* B4Si3 [Pm]: r²SCAN volume 12.9 Å^3/atom